DFT results

| compound | case | theory | remark | energy change on moving that oxygen atom into the electrode [eV] |
|---|---|---|---|---|
| ferroelectric Pca2_1 HfO2(001) film sandwiched between Ti-terminated TiN(111) electrodes under short-circuit conditions | 8 cation planes thick, rock-salt TiN strained to fit the film, abrupt single-domain model, polarization counted from cubic fluorite, polarized from bottom to top, with one O moved from the film's outermost layer into the electrode at the top interface, one per 79 Å², neutral cell | RPBE on r2SCAN+rVV10 geometries | the same calculation in r2SCAN+rVV10 missed its lab check; an electrode reconstructed; the defect may be spread over several sites | 0.22 |